DFT results

We ran HSE06 on r2SCAN geometries on a Zn atom (bonded to 4 O; 3.29 Å from the defect) at interstitial H (charge +1; as a hydroxyl; nearest metals Zn at 2.4 Å, In at 2.6 Å, Zn at 2.6 Å, Zn at 2.8 Å and In at 2.9 Å) in amorphous InGaZnO4 of low density (5.24 g/cm³) (remark: such values missed their lab check; a learned potential made the glass) and found that its ⁶⁷Zn NQCC (C_Q) is 21.4 MHz.